O_i near the a-HfO₂/a-In₂O₃ interface (3.4 Å into the amorphous HfO2 from interface 2, bonded to 3 Hf + 1 O at charge 0, bonded to 3 Hf at charge -2) was studied in TASK (remark: one site in one model; a metastable level in HSE06; the same calculation in HSE06 missed its lab check), where its (0/-1) charge transition level above the a-In₂O₃ VBM equals 1.81 eV.